Calculated properties

* Ge1 Pd1 Pt1 Si1 (010) in P2$_1$/m, film thickness 7.2 Å: PBE work function φ 4.62 eV
* hexagonal lanthanum trichloride, V$_{\mathrm{La}}$ (q = 0), calculated in a cell of 24 atoms: r2SCAN average outward displacement of the defect's nearest neighbors 0.068 Å, maximum host-atom displacement 0.202 Å
* Si2 Sn1 (11$\bar{2}$0) in P3m1, 6.2-Å-thick slab passivated with hydrogen: PBEsol EA 3.37 eV
* S1 Se1 Ti2 (11$\bar{2}$0) in P$\bar{6}$m2, film thickness 6.6 Å: PBEsol D(E) averaged from about 0.2 eV below to about 0.2 eV above E$_F$ 0.766 states/eV per atom
* C1 N2 Ti2 Zr1 (110) in I4/mmm, film thickness 6.6 Å: r2SCAN D(E) averaged from about 0.2 eV below to about 0.2 eV above E$_F$ 0.274 states/eV per atom
* Al2 In1 N3 in Cmc2$_1$: PBE unit-cell edge length a 9.833 Å, b lattice parameter 5.654 Å, unit-cell edge length c 5.248 Å
* Ga1 N2 Sc1 in C2/m: RPBE (remark: doubtful: it includes the strain energy of another functional's geometry) formation energy from the elements -0.76 eV/atom
* PtNiGeSi in P21, (100) surface, 14.6 Å film: AM05 work function φ 4.60 eV